Computed values

With r²SCAN (on a learned potential's structures, which DFT didn't relax again where its forces were small, with any size correction from that potential's own relaxations), we obtain for SrBe3O4 [P-62c, no. 190] (ion: He, by: interstitial, directions: 1) a diffusion barrier of interstitial helium along the most favourable path of 1.91 eV.